DFT results

Crystal & Symmetry & Theory & Energy of formation [eV/atom] \\
\hline
Hf5Fe4Ge & P4/mmm & GGA-PBEsol & -0.4 \\
B4 Ga1 N1 P4 & #160 & RPA@r2SCAN & -0.1 \\